DFT results

KTlGeS₃ (C2/m, no. 12); r2SCAN+rVV10; DOS effective mass of electrons mde: 1.76 m₀; density of states effective mass of holes mdh: 2.74 m₀; smallest splitting between the lowest and next conduction bands near the conduction band minimum: 0.91 eV; m*e along the lightest axis: 0.66 m₀; maximum directional electron effective mass: 3.10 m₀; energy separation between the CBM and the opposite-spin conduction band edge: 0.00 eV
N-Nb2O5 (C2/m); a calculation of effective masses (r2SCAN on HSE06's structure, without spin-orbit coupling); DOS effective mass of electrons mde: 0.83 m₀; density of states effective mass of holes mdh: 9.60 m₀; average effective mass of holes: 11.28 m₀; smallest splitting between the lowest and next conduction bands near the conduction band minimum: 0.11 eV; m*e along the lightest axis: 0.41 m₀; maximum directional electron effective mass: 1.66 m₀; vs observed: Nb2O5 (phase not stated): electron mass = 3 m_e (density-of-states)
calcite-type indium(III) borate; r2SCAN+rVV10; DOS effective mass of electrons mde: 0.46 m₀; density of states effective mass of holes mdh: 6.30 m₀; smallest splitting between the lowest and next conduction bands near the conduction band minimum: 3.39 eV; m*e along the lightest axis: 0.39 m₀; maximum directional electron effective mass: 0.64 m₀; energy separation between the CBM and the opposite-spin conduction band edge: 0.00 eV
α-zirconium disulfate; r2SCAN+rVV10; DOS effective mass of electrons mde: 4.79 m₀; density of states effective mass of holes mdh: 6.73 m₀; smallest splitting between the lowest and next conduction bands near the conduction band minimum: 0.00 eV; m*e along the lightest axis: 0.70 m₀; maximum directional electron effective mass: 27.54 m₀; energy separation between the CBM and the opposite-spin conduction band edge: 0.00 eV
germanium; a calculation of effective masses (r2SCAN on HSE06's structure, without spin-orbit coupling); DOS effective mass of electrons mde: 0.05 m₀; density of states effective mass of holes mdh: 0.79 m₀; average effective mass of holes: 0.22 m₀; smallest splitting between the lowest and next conduction bands near the conduction band minimum: 2.28 eV; m*e along the lightest axis: 0.06 m₀; maximum directional electron effective mass: 0.06 m₀; vs observed: hole mass = 0.34 m_e (diamond, 300 K, density-of-states), electron mass = 0.082 m_e (light electrons (smaller of two masses))
CsTlSiSe₃ (C2/m, no. 12); r2SCAN+rVV10; DOS effective mass of electrons mde: 1.43 m₀; density of states effective mass of holes mdh: 3.33 m₀; smallest splitting between the lowest and next conduction bands near the conduction band minimum: 0.86 eV; m*e along the lightest axis: 0.77 m₀; maximum directional electron effective mass: 1.46 m₀; energy separation between the CBM and the opposite-spin conduction band edge: 0.00 eV
NaBiO3 (Pnma); r²SCAN; DOS effective mass of electrons mde: 0.69 m₀; density of states effective mass of holes mdh: 10.28 m₀; smallest splitting between the lowest and next conduction bands near the conduction band minimum: 1.53 eV; m*e along the lightest axis: 0.63 m₀; maximum directional electron effective mass: 0.84 m₀; energy separation between the CBM and the opposite-spin conduction band edge: 0.00 eV
PbB₂Se₄ (Pmna, no. 53); a calculation of effective masses (r2SCAN on HSE06's structure, without spin-orbit coupling); DOS effective mass of electrons mde: 0.47 m₀; density of states effective mass of holes mdh: 4.76 m₀; average effective mass of holes: 0.73 m₀; smallest splitting between the lowest and next conduction bands near the conduction band minimum: 0.94 eV; m*e along the lightest axis: 0.25 m₀; maximum directional electron effective mass: 0.41 m₀
lead magnesium oxide Pb₂MgO₅ (Cmcm, no. 63); r²SCAN; DOS effective mass of electrons mde: 0.22 m₀; density of states effective mass of holes mdh: 3.23 m₀; smallest splitting between the lowest and next conduction bands near the conduction band minimum: 1.84 eV; m*e along the lightest axis: 0.20 m₀; maximum directional electron effective mass: 0.24 m₀; energy separation between the CBM and the opposite-spin conduction band edge: 0.00 eV